Y4CO2N [I4/mmm] was studied in r²SCAN, where its 2p-projected electron count per N site in the occupied bands equals 4.2 and its N 2p-band center vs. E$_F$ (occupied states) equals -3.57 eV.
K$_9$Y$_3$Si$_{12}$O$_{32}$F$_2$ [No. 2] was studied in r²SCAN, where its 2p-projected electron count per O site in the occupied bands equals 5.2, its barycentre of the filled part of the O 2p band referenced to the valence band edge E$_v$ equals -2.33 eV, its 2p-projected electron count per F site in the occupied bands equals 5.9 and its barycentre of the filled part of the F 2p band referenced to the valence band edge E$_v$ equals -0.73 eV.
Within r²SCAN, Ti$_4$Zn$_2$CN [No. 164] is found to have a 2p-projected electron count per N site in the occupied bands of 4.2 and a N 2p-band center vs. E$_F$ (occupied states) of -5.51 eV.
La$_2$Ni$_3$CuSb$_4$ [No. 115] was studied in r²SCAN, where its 3d-projected electron count per Cu site in the occupied bands equals 9.7, its Cu 3d-band center vs. E$_F$ (occupied states) equals -3.49 eV, its 5s-projected electron count per Sb site in the occupied bands equals 1.6, its Sb 5s-band center vs. E$_F$ (occupied states) equals -10.07 eV, its 5p-projected electron count per Sb site in the occupied bands equals 3.6 and its Sb 5p-band center vs. E$_F$ (occupied states) equals -3.76 eV.